First-principles data

orthorhombic Sc5Rh6Ga(001) surface [No. 71], 20.0 Å film by DFT-PBEsol -> work function 4.08 eV
hexagonal Mg4Pt2GaSi(11-20) surface [No. 187], 6.5 Å film by DFT-HSE06 -> work function 4.11 eV
alpha-CTa2(11-20) surface [No. 164], 4.6 Å film by DFT-r2SCAN -> work function 3.63 eV
orthorhombic SrIn2Bi(100) surface [No. 59], 4.9 Å film by DFT-r2SCAN -> work function 3.96 eV
Au4Al [I4/m], (101) surface, 11.6 Å film by DFT-PBEsol -> work function 4.98 eV
cubic AuIn2(311) surface [No. 225], 5.9 Å film by DFT-PBEsol -> work function 4.22 eV
cubic Ti2CrIr(110) surface [No. 225], 6.4 Å film by r2SCAN+rVV10 -> work function 4.58 eV
monoclinic WReS2Se2 [No. 8], sheet, 1 layer by rev-vdW-DF2 (remark: doubtful) -> work function 4.45 eV
LaCuNiGe2 [P4/nmm], (100) surface, 4.2 Å film by DFT-PBEsol -> work function 3.09 eV
Cs2Rh2NiS4, (110) film, about 8 Å thick (on the ordered crystal's own axes), with Se for the outermost S by DFT-r2SCAN (remark: doubtful) -> work function 3.74 eV
orthorhombic NbIr(100) surface [No. 51], 6.8 Å film by DFT-r2SCAN -> work function 4.58 eV
cubic ReSeTe(001) surface [No. 216], 10.2 Å film by DFT-PBEsol -> work function 4.60 eV
tetragonal AgCu(100) surface [No. 129], 5.7 Å film by DFT-PBEsol (remark: doubtful) -> work function 4.41 eV
TiAl3, (111) film, about 11 Å thick, with Pt for the outermost Al by BEEF-vdW -> work function 4.60 eV
La4AgAl [P4/mmm], (110) surface, 10.9 Å film by vdW-DF3-opt2 -> work function 3.37 eV
VW [P4/nmm], (100) surface, 9.2 Å film by rev-vdW-DF2 -> work function 4.18 eV
rhombohedral Sc4IrCu2Al(10-10) surface [No. 166], 5.3 Å film by DFT-r2SCAN -> work function 3.43 eV
monoclinic TaNb2W8(110) surface [No. 12], 9.3 Å film by SOGGA -> work function 3.95 eV
TiAuAl, (11-20) film, about 9 Å thick, with Cd for the outermost Al by DFT-r2SCAN -> work function 4.70 eV
ordered Mg2In2.5Ga0.5, (001) film, about 14 Å thick (on the ordered crystal's own axes) by DFT (LDA) -> work function 4.05 eV
Sr5Si4, (010) film, about 7 Å thick by mBEEF -> work function 3.36 eV
ScGaAl, (001) film, about 8 Å thick (on the ordered crystal's own axes), with In for the outermost Ga by DFT-r2SCAN -> work function 3.63 eV
rhombohedral VMo6(0001) surface [No. 166], 18.8 Å film by DFT-PBEsol -> work function 4.11 eV
NbW2AlN4 [P3m1], (11-20) surface, 7.5 Å film by v2-sregTM -> work function 3.74 eV